Calculated properties

Calculations on a (110)-oriented surface of AlCo8 [I4/mmm, no. 139] (10.5 Å film) with PBEsol yield a near-Fermi-level density of states (DOS, window half-width ≈ 0.2 eV) of 1.220 states/eV per atom, a spin polarization ratio near the Fermi energy of -67.82 % and a maximum local spin moment of 1.741 μB.

With r²SCAN+rVV10, we obtain for a gold substitutional on nickel (Au_Ni) in CaNi4Si4Y [Cmmm, no. 65] (1 in 12) a near-Fermi-level density of states (DOS, window half-width ≈ 0.4 eV) of 0.584 states/eV per atom.

With HSE06, we obtain for a (110) film of Ir4NiRh4 (about 11 Å thick (on the ordered crystal's own axes)) a calculated band-gap energy of 0.00 eV.

Calculations on an arsenic substitutional on sulfur (As_S) (site 4 of 4) in S4Sn3Te4V [P3m1, no. 156] (1 in 12) with r²SCAN+D3(BJ) (remark: doubtful: it includes the strain energy of another functional's geometry) yield a substitutional energy of 1.64 eV.

Calculations on a (110)-oriented surface of GeNi2SbZr2 [I-42d, no. 122] (4.2 Å film) with r2SCAN yield a WF of 3.86 eV.

Calculations on a lead substitutional on indium (Pb_In) in Ag6AlIn [R-3, no. 148] (1 in 4) with r²SCAN+SOC yield a near-Fermi-level density of states (DOS, window half-width ≈ 0.4 eV) of 0.270 states/eV per atom.

Calculations on a neutral vacancy on the lead sublattice (V_Pb) (site 2 of 4) in HgPb7Te8 [Pmmm, no. 47] (32-atom cell) with HSE06 yield a calculated largest gap near EF of 0.506 eV and a calculated ε(lowest unoccupied) − ε(highest occupied) of 0.000 eV.

Calculations on Gd2GeO5 [P21/c, no. 14] with PBEsol yield an enthalpy of formation of -2.93 eV/atom.